DFT results

formula; space group; case; theory; remark; result
SbO(SO₄); P1̄; (001)-oriented surface, a half-occupied layer of Sb termination above O; r²SCAN; -; outer atoms move out from slab middle (Sb) -0.26 Å
rhombohedral GaMo₄S₈; -; -; r²SCAN; -; "energy above hull 0.0 meV/atom; cohesive energy 4.70 eV/atom; density 5.03 g/cm³"
ordered CdSe₀.₅S₀.₅; P3m1; V_S, under the most favorable growth conditions for the defect; r2SCAN+rVV10 with HSE06 band edges; further charges may be stable; "formation energy with Fermi level at valence band top (charge +2) -0.36 eV; formation energy with Fermi level at valence band top (charge +1) 0.96 eV; formation energy with Fermi level at valence band top (charge 0) 1.34 eV"
Cu2MgSiSe1.5S2.5; Pmn21; random alloy; HSE; -; "calculated band gap with spin-orbit coupling 2.67 eV; calculated gap bowing 0.13 eV"
Mg₈Pd; I4/mmm; (101)-oriented surface, 3 Mg termination above Mg₂Pd; r²SCAN; -; tensile surface stress averaged over directions 1.3 N/m
C₂H₁₀N₂O₆P₂Zn₂; P2₁/c; excess electron self-trapped as a small polaron; r2SCAN+rVV10; -; "trapping energy 0.94 eV; level below conduction band 3.12 eV; distortion energy 2.18 eV"
MgBe₂S₃; Cc; (010)-oriented surface, MgBeS termination above S, from the bulk band edges; HSE; -; electron affinity 2.55 eV
Y₃CuAl₃; C2/m; (201̄)-oriented surface, Y termination above Y and Y; r²SCAN; -; tensile surface stress averaged over directions 0.7 N/m
DyFe2Ge2; I4/mmm; (101) surface, ending in half a plane of Dy over Fe; r²SCAN; -; surface energy 1.67 J/m²
cubic spinel Ge₃N₄; -; -; r2SCAN with HSE06 band edges; -; "p type limit above valence band 0.52 eV; n type limit below conduction band -0.30 eV"
zinc-blende GaAs; F4̄3m; Sn_Ga–O_As pair; HSE; -; binding energy (positive if they attract) (O_As(+1) + Sn_Ga(+1) → O_As–Sn_Ga(+2)) -0.35 eV
La₆MoO₁₂; R3̄; V_La; r2SCAN with HSE06 band edges; further charges may be stable; "zero phonon line (electron capture at charge 0) 2.17 eV; relaxation energy (electron capture at charge 0) 1.25 eV; mean phonon energy (electron capture at charge 0) 81 meV; lower bound on the Huang Rhys factor (electron capture at charge 0) 15.4; classical barrier to nonradiative capture (electron capture at charge 0) 0.17 eV; emission peak if radiative (electron capture at charge 0) 0.92 eV"